At the rVV10 level, the (112̄0) surface plane of B₂NP [R3m] (film thickness 7.2 Å) (remark: doubtful: it includes the strain energy of another functional's geometry) shows a surface energy per unit area of 0.70 J m-2.
At the SevenNet-l3i5 (machine-learned potential) level, the (010) surface plane of AlBa₂As [Amm2] (film thickness 7.6 Å) shows a surface energy per unit area of 0.38 J m-2.